Simulation summary

1. LiSrCuCl3F3 in P1: DFT-r2SCAN (remark: not the ground state) density ρ 3.414 g/cm^3, mean NN distance 2.126 angstrom, lattice constant a 5.546 angstrom, b 5.592 angstrom, length of lattice vector c 5.723 angstrom, average distance between F and its 2 nearest neighbours 2.009 angstrom
2. ZrTi2HfO8 in Cmmm, on the lattice of ZrTi2GeO8: PBEsol0 calculated band gap 4.66 eV
3. CsGaBr3 in P-1: DD-RSH-CAM calculated band gap 5.73 eV
4. copper(II) metasilicate in Pmma, biaxially strained by -1% in the (001) plane: PBEsol+DMFT (remark: not the ground state) maximum long-time d-shell magnetic moment in the paramagnetic phase 0.854 Bohr magnetons, largest instantaneous d-electron local moment 0.935 Bohr magnetons